formula; symmetry; system; functional; remark; result
S1 Se5 Zr3; #156; Nb replacing Zr (Nb_Zr) (site 1 of 3), substitution level 1/12; r2SCAN+D3(BJ); -; substitution energy 2.46 eV
Na2CdSiSe2S2; C2; -; HSE06+BSE; -; index of refraction n at a wavelength of 589 nm accounting for electron-hole attraction 2.593
Cd1 Pb3 S2 Te2; #6; -; PBEsol; -; heat of formation -0.41 eV/atom
ordered WTe1.5Se1.5; #2; -; HSE06; doubtful: it includes the strain energy of another functional's geometry; formation energy referenced to the Cmcm phases of WTe3 and WSe3 18.34 meV/atom
As2 Cd1 Ge1 Rb1(010) surface; #2; film 15.6 angstroms in thickness; LDA; -; ionization energy 3.93 eV
ordered Hf0.5Zr0.5Ga3; #123; neutral antisite Hf on the Ga sublattice (Hf_Ga) (next to 8 Ga and 4 Zr), cell size N_atoms = 32; r2SCAN; -; N(E) within ~0.4 eV of EF 0.355 states/eV per atom
Co2B; I4/mcm; -; PBEsol+DMFT; -; "maximum long-time d-shell magnetic moment in the paramagnetic phase 0.466 μB; maximum equal-time d-shell moment 1.498 μB"
Hf2 S8 Sn1 Ti1; #12; 2D slab, 1 monolayer; r2SCAN+D3(BJ); -; electron band mass 0.43 m₀